DFT results

[SCAN+rVV10] fluorine (Cmce, No. 64), at 2 GPa: calculated band gap = 3.98 eV
[HISS] C6Cl2N2S4 (P2_1/c, No. 14), at 6 GPa: calculated smallest direct gap = 1.347 eV
[evGW@r2SCAN] K2CsCl3 (P-3m1, No. 164): calculated band gap = 8.97 eV
[PET-OMat-S (machine-learned potential)] Y4Au2InGa (R-3m): volume = 24.4 Å³ per atom